According to transition-state theory with Eckart tunneling on CCSD(T)//ωB97X-D3(BJ), the gas-phase abstraction IrCl(CO)3 + CH3 → Ir(CO)3 + CH3Cl (remark: not checked against measurements; strong spin-orbit coupling is left out; its basis overbinds saddles with such heavy atoms, so the barrier is probably too low) has a log₁₀ of the rate coefficient in cm³ molecule⁻¹ s⁻¹ at 100 °C in the high-pressure limit of -23.9, a log₁₀ of the rate coefficient in cm³ molecule⁻¹ s⁻¹ at 200 °C in the high-pressure limit of -21.5, a log₁₀ of the rate coefficient in cm³ molecule⁻¹ s⁻¹ at 300 °C in the high-pressure limit of -19.9 and a log₁₀ of the rate coefficient in cm³ molecule⁻¹ s⁻¹ at 400 °C in the high-pressure limit of -18.7. At the optB88-vdW//rev-vdW-DF2 level, the reaction Ir(MeCp)(cod)(g) + 9/2 CH3OH(g) → Ir(s) + 7 C2H4(g) + 9/2 HCHO(g) (cod: 1,5-cyclooctadiene) (remark: this method missed its lab check, putting depositions too far uphill) shows a reaction energy (electronic) of 6.44 eV, a Gibbs free energy of reaction at 200 °C and 1 bar partial pressure of each gas of 0.69 eV, a Gibbs free energy of reaction at 300 °C and 1 bar partial pressure of each gas of -0.33 eV and a Gibbs free energy of reaction at 400 °C and 1 bar partial pressure of each gas of -1.34 eV. According to HISS, near-interface C_O in an a-HfO2/a-InGa3Zn2O8 stack (6.8 Å into the amorphous InGa3Zn2O8 from interface 2) (remark: one site in one model; one charge is only metastable; the glass itself may hold the carrier; the defect moves or rebonds away from this site; includes a wider rearrangement of the stack; an unsure charge correction; its depth differs with its charge; the same calculation in HSE06 missed its lab check) has an Et − Ev (+6/+4), a-InGa3Zn2O8 of 4.02 eV. At the r²SCAN level, an O atom (bonded to 2 In and 2 Zn; to 2 In and 1 Zn without the defect; 2.71 Å from the defect) at interstitial H (charge -1; as a hydroxyl; nearest metals Zn at 2.4 Å, In at 2.6 Å, Ga at 2.6 Å, In at 2.7 Å and In at 2.9 Å) in amorphous In-Ga-Zn oxide (In:Ga:Zn = 3:1:1) (remark: not checked against measurements; a learned potential made the glass; metals trap two of the electrons, and in HSE06 such forms are almost never as stable as charge +1; includes a lasting rearrangement of the glass; without the cell's charged background, about 0.2 eV higher per unit of positive charge; with the core hole its sign may differ) shows an O 1s BE shift (initial state only) vs. mean O BE of the defect-free film of 0.05 eV and a ΔEB(O 1s, initial state) with respect to the same site in the defect-free cell of 0.25 eV. At the RPBE at r2SCAN's lattice level, beryllium substituting for aluminum neighboring tellurium substituting for arsenic (Be(Al)–Te(As)) in AlAs (aluminium arsenide) (charge 0, C3v symmetry) shows an average Be–As bond length (3 bonds of the defect Be, 64-site supercell, single k-point) of 2.259 Å. At the rev-vdW-DF2 level, H2O* → OH* + H* on Rh(111) precovered with 1.3 hfac nm⁻² (1.57 nm² cell, hfac: hexafluoroacetylacetonate) shows a dTS(O-H), breaking bond of 1.59 Å, a ν‡ (magnitude of the imaginary frequency, fixed slab) of 711 1/cm, a Q_ads^TS (Bader, net) of -0.25 e and a ZPE(TS) − ZPE(reactant state) of -0.23 eV. According to HSE06-D3(BJ)//r2SCAN+rVV10, the etch step *AlBr + HBr(g) → *AlBr-Br + H (on 1 Br) (HBr splitting its H-Br bond; once the site has reacted with 1 HBr) on bare a-Al2O3 (at a site with one Al that starts bonded to O at 1.71, O at 1.79, O at 1.82 and Br at 2.27 Å, 1.11 nm² cell) (remark: not checked against measurements; a lower path may exist; one patch of a glass that a learned potential made) has an activation energy from the adsorbed state of 0.89 eV and an energy of the transition state with respect to the infinitely separated reactants of 0.26 eV. According to binary-encounter-Bethe (BEB) theory on G0W0 levels//ωB97X-D3(BJ), gaseous InHFCl (name: chlorofluorohydridoindium) (remark: not checked against measurements) has a total electron-impact ionization cross section at 100 eV of 8.74 Å², a total electron-impact ionization cross section at 200 eV of 7.42 Å², a total electron-impact ionization cross section at 500 eV of 4.66 Å² and a total electron-impact ionization cross section at 1000 eV of 2.91 Å². At the r²SCAN level, Cu_Si at the CSL interface between B20-type CoSi(001) and WC-type TaN(0001) with Ta termination of the TaN (one solute atom per 1.54 nm², matched at 8:21 surface cells, rotated by 0°, TaN strained by -0.5% and -1.5%) (remark: not checked against measurements; an idealized interface, with no sites tried inside the TaN; r2SCAN probably overstates its magnetism; the host has moments that may be an artifact; the interface was relaxed in a higher electronic state; the conductor would break within itself first) shows a segregation energy at the TaN fracture surface relative to substitutional solute in bulk CoSi (negative if favourable) of 0.46 eV. According to r²SCAN, V_O at the c-screw threading dislocation along [0001] in ZnO (zinc monoxide) (P6_3mc) (Burgers vector [0001], line along [0001], lowest core structure found, one defect per 10.4 Å of line) (remark: this method missed its lab check in Si) has a dislocation binding energy of the defect with charge +2, positive if attractive of 2.62 eV, a dislocation binding energy of the defect with charge +1, positive if attractive of 2.43 eV and a dislocation binding energy of the defect with charge 0, positive if attractive of 1.59 eV. At the rev-vdW-DF2 level, the band of the antisymmetric Ru-C stretch of CH bonded to two C and Ru (mixed with the skeletal bend at CH bonded to two C and Ru; the higher in wavenumber of 2 such; one mode per cell) at the reacting site after the step RuCp2 → C10H9Ru* + H* (RuCp2 dissociates at a C-H bond of a ring) on Ru(0001)-(2×2)-O (hcp hollow, 1/4 ML) (1.0 nm² cell) (remark: not checked against measurements; the product may have lower forms) shows an IR band intensity per simulation cell (electric field along the surface normal) of 0.1 km/mol. At the r2SCAN on r2SCAN+rVV10 geometries level, intact adsorbed Si(OEt)4 on bare m-ZrO2(-111) surface (coverage 0.75 per nm²) shows a change in vacuum level on adsorption (after minus before) of -1.00 eV.